Computed values

With DFT (r2SCAN), we obtain for ordered Mg0.2Cd0.8S in R3m a volume of 25 Å³ per atom.
With TM, we obtain for O replacing N (site 3 of 3) in TaNbCN in P3m1 (1 out of 12) a density of states within about 0.4 eV of the Fermi level of 0.368 states/eV per atom.
With PET-OMat-S+D3(BJ) (machine-learned potential), we obtain for a neutral Ga vacancy defect (next to 1 As and 3 P) in In3Ga4P4As3 in R3m (42 atoms per supercell, pure elements as reference) a formation energy of 3.9 eV.
With HSE06+D3(BJ), we obtain for Pd2Te2SeS in P3m1 a theoretical band gap of 0.0 eV.